{"compound": "Ir(111)-(2×2) with 0.25 ML of O in fcc sites", "system": "C atom (in C9H15Pt; bonded to 2 H and C, and to Ir of the surface) of the adsorbed product of the step Pt(MeCp)Me3 → C9H15Pt* + H* (Pt(MeCp)Me3 dissociates at a C-H bond of the ring's methyl), surface concentration Γ = 0.98 nm⁻²", "method": "RPBE ΔSCF on r2SCAN+rVV10 geometries", "remark": "its lab check passed, but had no case like this; the product may have lower forms", "core-level C 1s binding energy (from the Fermi level, calibrated to one measured line) [eV]": 283.63}